DFT results

With r2SCAN+rVV10, we obtain for Hf2Sn (I4/mmm) (remark: doubtful: it includes the strain energy of another functional's geometry) a ΔH_f of -0.36 eV atom⁻¹.